Calculated properties

ωB97X-D3(BJ) gives gaseous GeCl2(CO)⁻ (doublet, in loosely held pieces, anion of: carbonyldichlorogermanium) a net atomic charge of germanium in the Hirshfeld scheme of -0.19 e, a Hirshfeld charge on each Cl atom of -0.37 e, a Hirshfeld spin population on the Ge atom of 0.85 and a Hirshfeld spin population on each Cl atom of 0.07.